Computed values

| Formula | System | Functional | Result |
|---|---|---|---|
| α-quartz SiO2(0001) with 9.7 geminal silanols per nm² | recoil ejection of O from the surface, kick along the outward normal to the O atom, which has 2 O-Si bonds to the surface and lies 1.51 Å below the highest atom, 1.44 nm² cell at 0 K, one trajectory after a recoil of 12.93 eV | r2SCAN molecular dynamics | kinetic energy of the O along the normal (at 4.45 fs) 10.68 eV; kinetic energy of the O along the normal (at 9.51 fs) 7.38 eV; kinetic energy of the O along the normal (at 15.72 fs) 4.51 eV; kinetic energy of the O along the normal (at 22.21 fs) 3.10 eV; kinetic energy of the O along the normal (at 31.15 fs) 2.10 eV; kinetic energy of the O along the normal (at 43.15 fs) 1.21 eV |
| adsorbate-free NiO(100) | recoil ejection of O from the surface, 1.38 nm² slab at 0 K, outermost O with 5 bonds to substrate Ni, launched at 7.579 eV along the outward normal, single run | r2SCAN molecular dynamics | kinetic energy of the O along the normal (at 5.72 fs) 6.97 eV; kinetic energy of the O along the normal (at 11.86 fs) 5.53 eV; kinetic energy of the O along the normal (at 17.73 fs) 3.91 eV; kinetic energy of the O along the normal (at 26.56 fs) 2.23 eV; kinetic energy of the O along the normal (at 38.09 fs) 1.42 eV; kinetic energy of the O along the normal (at 49.83 fs) 0.97 eV |